Computed values

According to LDA, VSiGe (P3212) has a density of states N(E) averaged over approximately EF ± 0.4 eV of 0.494 states/eV per atom.